{"compound": "lone W adatom on stepped Ir(111) at the B step (triangular microfacet)", "method": "GGA-PBEsol", "remark": "the same calculation in r2SCAN+rVV10 missed its lab check on barriers; the adatom is metastable, as it's lower once it enters or rearranges the surface", "terrace hopping barrier, upper terrace [eV]": 0.662, "hopping activation energy along the base of the step [eV]": 1.062, "step-down diffusion barrier via the hopping mechanism, relative to the upper-edge site [eV]": 0.662, "Ehrlich-Schwoebel (ES) barrier, hopping mechanism, as descent saddle minus terrace saddle [eV]": 0.299, "exchange barrier for interlayer transport down the step, measured from the upper-edge site [eV]": 0.380, "additional step-edge barrier for exchange descent, taken as descent saddle energy minus terrace saddle energy [eV]": 0.018}
{"compound": "single silver adatom at an A-type step, with its square microfacet, on Ru(0001)", "method": "RPBE", "remark": "the same calculation in r2SCAN+rVV10 missed its lab check on barriers", "terrace hopping barrier, upper terrace [eV]": 0.064, "hopping activation energy along the base of the step [eV]": 0.227, "step-down diffusion barrier via the hopping mechanism, relative to the upper-edge site [eV]": 0.278, "Ehrlich-Schwoebel (ES) barrier, hopping mechanism, as descent saddle minus terrace saddle [eV]": 0.231}
{"compound": "a single Ni adatom at a B step (with a triangular microfacet) of Au(111)", "method": "GGA-PBEsol", "remark": "the same calculation in r2SCAN+rVV10 missed its lab check on barriers; the adatom is metastable, as it's lower once it enters or rearranges the surface", "terrace hopping barrier, upper terrace [eV]": 0.127, "hopping activation energy along the base of the step [eV]": 0.392, "step-down diffusion barrier via the hopping mechanism, relative to the upper-edge site [eV]": 0.628, "Ehrlich-Schwoebel (ES) barrier, hopping mechanism, as descent saddle minus terrace saddle [eV]": 0.383, "exchange barrier for interlayer transport down the step, measured from the upper-edge site [eV]": 0.221, "additional step-edge barrier for exchange descent, taken as descent saddle energy minus terrace saddle energy [eV]": -0.024}
{"compound": "single magnesium adatom at an A-type step, with its square microfacet, on Os(0001)", "method": "r2SCAN+rVV10", "remark": "this method missed its lab check on barriers", "terrace hopping barrier, upper terrace [eV]": 0.080, "hopping activation energy along the base of the step [eV]": 0.397, "step-down diffusion barrier via the hopping mechanism, relative to the upper-edge site [eV]": 0.127, "Ehrlich-Schwoebel (ES) barrier, hopping mechanism, as descent saddle minus terrace saddle [eV]": 0.248}
{"compound": "a single Ti adatom at a B step (with a triangular microfacet) of Ti(0001)", "method": "RPBE", "remark": "the same calculation in r2SCAN+rVV10 missed its lab check on barriers; functionals disagree on its spin", "terrace hopping barrier, upper terrace [eV]": 0.023, "hopping activation energy along the base of the step [eV]": 0.156, "step-down diffusion barrier via the hopping mechanism, relative to the upper-edge site [eV]": 1.270, "Ehrlich-Schwoebel (ES) barrier, hopping mechanism, as descent saddle minus terrace saddle [eV]": 1.130, "exchange barrier for interlayer transport down the step, measured from the upper-edge site [eV]": 0.411, "additional step-edge barrier for exchange descent, taken as descent saddle energy minus terrace saddle energy [eV]": 0.270}
{"compound": "lone Bi adatom on stepped Pd(111) at the B step (triangular microfacet)", "method": "GGA-PBEsol", "remark": "the same calculation in r2SCAN+rVV10 missed its lab check on barriers; the program warned about an electronic state", "terrace hopping barrier, upper terrace [eV]": 0.114, "hopping activation energy along the base of the step [eV]": 0.571, "step-down diffusion barrier via the hopping mechanism, relative to the upper-edge site [eV]": 0.868, "Ehrlich-Schwoebel (ES) barrier, hopping mechanism, as descent saddle minus terrace saddle [eV]": 0.805, "exchange barrier for interlayer transport down the step, measured from the upper-edge site [eV]": 0.194, "additional step-edge barrier for exchange descent, taken as descent saddle energy minus terrace saddle energy [eV]": 0.131}
{"compound": "single Ir adatom at an A step (with a square microfacet) of fcc Co(111)", "method": "r2SCAN+rVV10", "remark": "this method missed its lab check on barriers", "terrace hopping barrier, upper terrace [eV]": 0.040, "hopping activation energy along the base of the step [eV]": 0.466, "step-down diffusion barrier via the hopping mechanism, relative to the upper-edge site [eV]": 1.292, "Ehrlich-Schwoebel (ES) barrier, hopping mechanism, as descent saddle minus terrace saddle [eV]": 1.264, "exchange barrier for interlayer transport down the step, measured from the upper-edge site [eV]": 0.075, "additional step-edge barrier for exchange descent, taken as descent saddle energy minus terrace saddle energy [eV]": 0.047}
{"compound": "single In adatom at a close-packed step on the Pt(100) surface", "method": "r2SCAN+rVV10", "remark": "this method missed its lab check on barriers; the program warned about an electronic state", "terrace hopping barrier, upper terrace [eV]": 0.619, "hopping activation energy along the base of the step [eV]": 0.420, "step-down diffusion barrier via the hopping mechanism, relative to the upper-edge site [eV]": 0.700, "Ehrlich-Schwoebel (ES) barrier, hopping mechanism, as descent saddle minus terrace saddle [eV]": 0.204, "exchange barrier for interlayer transport down the step, measured from the upper-edge site [eV]": 0.891, "additional step-edge barrier for exchange descent, taken as descent saddle energy minus terrace saddle energy [eV]": 0.395}
{"compound": "a single Ag adatom at an A step (with a square microfacet) of Zn(0001)", "method": "GGA-PBEsol", "remark": "the same calculation in r2SCAN+rVV10 missed its lab check on barriers", "terrace hopping barrier, upper terrace [eV]": 0.003, "hopping activation energy along the base of the step [eV]": 0.256, "step-down diffusion barrier via the hopping mechanism, relative to the upper-edge site [eV]": 0.050, "Ehrlich-Schwoebel (ES) barrier, hopping mechanism, as descent saddle minus terrace saddle [eV]": -0.094, "exchange barrier for interlayer transport down the step, measured from the upper-edge site [eV]": 0.012, "additional step-edge barrier for exchange descent, taken as descent saddle energy minus terrace saddle energy [eV]": -0.132}